Computed values

Q: What does SevenNet-l3i5 (machine-learned potential) give for ordered In0.2Ga0.8Sb in Imm2, No. 44?
A: The bulk modulus B is 27 GPa.